[MS0] AgGa3As2Se2 (P-4m2): formation energy = -0.39 eV per atom
[r²SCAN] rhombohedral HgBe3S2Te2 (R3m, rhombohedral) (remark: without LO-TO splitting): highest zone-center phonon frequency = 681 cm⁻¹
[SCAN0] tetragonal ordered In0.4Ga0.4Al0.2As (I-4m2, tetragonal): calculated band gap = 1.81 eV
[HISS+SOC] tetragonal Ca2Rh (I4/mcm, tetragonal): calculated band gap = 0.00 eV
[SevenNet-l3i5 (machine-learned potential)] K2HfTaO6 (Fm-3m): shear modulus (Hill average) = 79.09 GPa, Young's modulus (Hill average) = 204.3 GPa, elastic constant C11 = 328.8 GPa, elastic constant C12 = 80.97 GPa, elastic constant C44 = 58.10 GPa, Poisson's ratio (Hill average) = 0.292
[HSE] tetragonal YTiN (P4/nmm, tetragonal): density of states within about 0.2 eV of the Fermi level = 0.419 states/eV per atom, shear modulus (Hill average) = 101.6 GPa, Young's modulus (Hill average) = 247.3 GPa, elastic constant C11 = 244.6 GPa, elastic constant C12 = 88.16 GPa, elastic constant C13 = 89.15 GPa
[GGA-PBEsol] monoclinic RuNiSi2 (Cm, monoclinic): density of states within about 0.2 eV of the Fermi level = 0.298 states/eV per atom, mean Fermi velocity = 3.289 10⁵ m/s, shear modulus (Hill average) = 103.7 GPa, Young's modulus (Hill average) = 270.0 GPa, Drude plasma energy (mean over directions) = 2.878 eV, resistivity times mean free path, ρλ (mean over directions) = 24.22 10⁻¹⁶ Ω m²
[GGA-PBEsol] tetragonal LaNaOSe (P4/nmm, tetragonal), at the lattice parameters of LaAgOSe: lowest optical phonon at the zone centre (negative if imaginary) = 80.63 cm⁻¹, mean electronic relative permittivity = 5.669, long-wavelength refractive index (mean over directions) = 2.381, birefringence (extraordinary less ordinary index) = -0.118